Within DFT-PBEsol, Sr2OsZnO6 (C2/m) is found to have a mean density of states in a window of roughly ±0.2 eV centred on E_F of 0.420 states/eV per atom, a spin polarisation near the Fermi level of 92.22 % and a maximum spin magnetic moment on a single atom of 1.278 Bohr magnetons. Within EAM (force field), Ta3MoCo2Cu2 (P4mm) (remark: doubtful: it relaxed to a cell whose proportions differ from the given one's by over 8%) is found to have a compression modulus of 137 GPa. NbLiO3 (R-3c) (with the lattice vectors of LiUO3) was studied in DFT-r2SCAN, where its Voigt–Reuss–Hill shear modulus equals 76.11 GPa, its VRH-averaged elastic modulus E equals 155.9 GPa, its C11 equals 120.8 GPa, its C12 equals -10.39 GPa and its C13 equals 24.99 GPa. In experiments on unstrained NbLiO3 (R3c), the shear modulus is 68 GPa and the Young's modulus is 170 GPa. Within MEAM (force field), CrMn2Fe (Fm-3m) (remark: doubtful: the cell is unstable against strain in DFT) is found to have a Voigt–Reuss–Hill shear modulus of 68.21 GPa, a VRH-averaged elastic modulus E of 178.8 GPa, a C11 of 209.5 GPa, a C12 of 130.9 GPa, a C44 of 98.68 GPa and a Poisson's ratio (Voigt–Reuss–Hill average) of 0.310.